DFT results

Q: What does r²SCAN give for diffusion of the substitutional P–Rh-vacancy pair along the Σ3 (112)[1$\bar{1}$0] STGB of CsCl-type RhAl (remark: not checked against measurements)?
A: The ΔE$_{seg}$ (reference: same defect in bulk RhAl, negative = segregation favored) is -1.85 eV.